According to DFT-r2SCAN, CaRu2Si in Pmma has an average volume per atom of 18.5 Å³ per atom. According to DFT-r2SCAN, Sc2B in Cmcm has an average volume per atom of 17.5 Å³ per atom. According to r²SCAN+rVV10, Ti2Au5As2 in Pmc21 has an average volume per atom of 17.5 Å³ per atom. At the r²SCAN+rVV10 level, K2NaLiNb4O8 in P-3m1 shows an average volume per atom of 11.3 Å³ per atom. According to DFT-r2SCAN, Hf2Co3As in P63/mmc has an average volume per atom of 13.7 Å³ per atom. At the DFT-r2SCAN level, SrIn2RuO6 in P-3m1 shows an average volume per atom of 12.1 Å³ per atom. According to DFT-HSE06, Hf2N2S in P-3m1 has an average volume per atom of 14.2 Å³ per atom. According to r²SCAN+rVV10, Bi2IrSe5 in C2/m has an average volume per atom of 25.5 Å³ per atom.